ordered In₀.₇₅Al₀.₂₅As (No. 215), In-site Ca (CaIn), ordered phase of the alloy / r2SCAN+rVV10 / distance from the Ca atom to its nearest neighbour, As (charge 0): 2.79 Å / displacement of the Ca atom from the lattice site (charge 0): 0.37 Å / distance from the Ca atom to its nearest neighbour, As (charge -1): 2.78 Å / displacement of the Ca atom from the lattice site (charge -1): 0.03 Å
cubic BAs (No. 216), B-site Ca (CaB) / DD-RSH-CAM / distance from the Ca atom to its nearest neighbour, As (charge +1): 2.45 Å / displacement of the Ca atom from the lattice site (charge +1): 0.95 Å / distance from the Ca atom to its nearest neighbour, As (charge 0): 2.49 Å / displacement of the Ca atom from the lattice site (charge 0): 0.93 Å / distance from the Ca atom to its nearest neighbour, As (charge -1): 2.46 Å / displacement of the Ca atom from the lattice site (charge -1): 0.86 Å